First-principles data

According to r2SCAN+rVV10 with HSE06 band edges, monoclinic Ta2O5(110) covered by rhombohedral Pd20Te7(11-20) (remark: this method failed a lab check: a barrier's change between two metals on one substrate) has an E_c − E_F at the interface of 1.86 eV and an E_F − E_v at the interface of 2.83 eV.
According to dielectric-dependent PBE0, Ge with an a-Y2Zr2O7 overlayer (remark: a learned potential made the glass; this method failed its lab check) has a calculated E_g,ins of 5.727 eV.
According to HSE06+SOC, the In0.3125Ga0.6875P0.5625Sb0.4375/Al0.875Ga0.125As0.625Sb0.375 heterojunction on In0.4375Al0.5625As(001) has a barrier height for electrons going from the first layer to the second layer of 0.242 eV, a barrier height for holes going from the first layer to the second layer of 0.329 eV, a calculated E_g(first layer) of 0.985 eV and a calculated E_g(second layer) of 1.556 eV.
At the r2SCAN+rVV10 with HSE06 band edges level, a polar orthorhombic ZrO2(100)/rhombohedral BaNiF6(10-10) heterostructure shows a barrier height for holes going from the film to the substrate of 2.54 eV and a barrier height for electrons going from the substrate to the film of 4.06 eV.